Crystal, System, Functional, Remark, Segregation energy from a substitutional site in bulk NiSi (negative if bound) [eV]
Cl replacing Si at the (110) twin boundary in NiSi with the MnP structure, "solute at the most compressed Si site of the GB, 1 atom per 0.68 nm²", r2SCAN, not checked against measurements, -0.16